First-principles data

ScCu2Si2 (I4/mmm) by r²SCAN -> interband contribution to ε_2 at 0.5 eV 52, interband contribution to ε_2 at 0.75 eV 30, interband contribution to ε_2 at 1 eV 18, interband contribution to ε_2 at 1.25 eV 21, interband contribution to ε_2 at 1.5 eV 21, interband contribution to ε_2 at 2 eV 21